Within DFT (r2SCAN), the (211) surface of ScNi2B2C (space group P4/mmm) (no spin) is found to have a work function of 4.22 eV.

Within r²SCAN+rVV10, cubic Li3SrTa4O12 (space group Im-3) is found to have a volume of 11.1 Å³ per atom.

Within DFT (r2SCAN), rhombohedral Cu4Sn3 (space group R-3m) is found to have a net magnetic moment of 0.00 μB per atom.

Within DFT (r2SCAN), tetragonal ZrNb3O (space group P4/nmm) is found to have a net magnetic moment of 0.00 μB per atom.